Mo solute at the fcc Ir Σ3 (111)[1-10] STGB (coherent twin) (dopant on Ir site, 1.3 dopant atoms/nm²) was studied in r2SCAN + Landauer transport (remark: this method missed its lab check on pure metals' clean boundaries; may not be converged), where its additional specific resistance due to the solute equals 0.0652 fΩ m², its specific resistance (resistance × area) equals 0.163 fΩ m², its average reflection probability R equals 23.6 % and its ballistic Landauer conductance per unit area equals 1.446 ×10¹⁵ S/m².

magnesium at a Σ5 (001) twist grain boundary in face-centered cubic rhodium (dopant on Rh site, 2.77 dopant atoms/nm²) was studied in LAK + Landauer transport (remark: the same calculation in r2SCAN missed its lab check on pure metals' clean boundaries; may not be converged), where its additional specific resistance due to the solute equals 0.137 fΩ m², its specific resistance (resistance × area) equals 0.512 fΩ m², its average reflection probability R equals 55.1 % and its ballistic Landauer conductance per unit area equals 1.076 ×10¹⁵ S/m².

Ta at the Σ13 (510)[001] symmetric tilt grain boundary in fcc Cu (substituting for Cu, 1.02 solute atoms per nm²) was studied in r2SCAN + Landauer transport (remark: this method missed its lab check on pure metals' clean boundaries; may not be converged), where its additional specific resistance due to the solute equals 0.175 fΩ m², its specific resistance (resistance × area) equals 0.287 fΩ m², its average reflection probability R equals 24.5 % and its ballistic Landauer conductance per unit area equals 0.8527 ×10¹⁵ S/m².

H at the Σ7 (321) symmetric tilt boundary with a [-111] tilt axis in bcc tungsten (interstitially segregated, 5.32 solute atoms per square nanometre) was studied in PBEsol + spin-orbit coupling + Landauer transport (remark: the same calculation in r2SCAN missed its lab check on pure metals' clean boundaries; may not be converged), where its additional specific resistance due to the solute equals 0.010 fΩ m², its specific resistance (resistance × area) equals 1.29 fΩ m², its average reflection probability R equals 50.1 % and its ballistic Landauer conductance per unit area equals 0.3873 ×10¹⁵ S/m².

substitutional Mn on the Al site at the Σ7(321)[-111] symmetric tilt grain boundary in CsCl-type NiAl (solute coverage 1.09 atoms/nm²) was studied in PBEsol + Landauer transport (remark: the same calculation in r2SCAN missed its lab check on pure metals' clean boundaries; what a magnetic solute adds depends strongly on the functional; may not be converged), where its additional specific resistance due to the solute equals 0.043 fΩ m², its specific resistance (resistance × area) equals 0.752 fΩ m², its average reflection probability R equals 44.1 % and its ballistic Landauer conductance per unit area equals 0.5861 ×10¹⁵ S/m².

Within r2SCAN + Landauer transport, Mn substituting for Ni at the (111) twin boundary in MnP-type NiSi (0.88 solute atoms per nm²) (remark: this method missed its lab check on pure metals' clean boundaries; what a magnetic solute adds depends strongly on the functional; may not be converged) is found to have an additional specific resistance due to the solute of 0.070 fΩ m², a specific resistance (resistance × area) of 1.62 fΩ m², an average reflection probability R of 49.8 % and a ballistic Landauer conductance per unit area of 0.3071 ×10¹⁵ S/m².